Simulation summary

Formula	Space group	Case	Method	Remark	Result
Mn5Sn6	Immm	-	DFT (PBEsol)	not the ground state	average volume per atom 18.1 Å³/atom
IrGe4	P3121, trigonal	+2% uniaxial strain along [11-20]	r2SCAN meta-GGA	-	DOS within ~0.4 eV of EF 0.204 states/eV per atom; E_strained − E_unstrained 3.176 meV/atom; uniaxial tensile stress (negative in compression) 3.012 GPa
BaSrPt2Zn3	Cm, monoclinic	-	PET-OMat-S (machine-learned potential)	-	bulk elastic modulus 57 GPa
Zn4HgS2Te3	Cm, monoclinic	-	SCAN0	-	computed energy band gap 2.31 eV
UAs2O6	P-3m1, trigonal	-	DFT (PBEsol)	doubtful	electron effective mass 3.44 m₀
AgAuSn8	C222, orthorhombic	-	MS2	-	DOS within ~0.2 eV of EF 0.440 states/eV per atom
Sr3LiPd3	Cmcm	+1.8% shear strain between [010] and [100]	r2SCAN meta-GGA	-	DOS within ~0.4 eV of EF 0.404 states/eV per atom; E_strained − E_unstrained 0.578 meV/atom; tangential stress 0.407 GPa
AlB3N2As2	Pmm2	-	HSE06+D3	-	length of lattice vector a 3.124 angstrom; b-axis lattice constant 6.854 angstrom; unit-cell parameter c 5.421 angstrom; density ρ 3.394 g/cm^3; nearest-neighbor distance averaged over all atoms 1.734 angstrom